Simulation summary

| compound | symmetry | theory | bulk modulus [GPa] |
|---|---|---|---|
| CsCl-type PdCa | Pm3̄m | PET-OMAD-S (machine-learned potential) | 60 |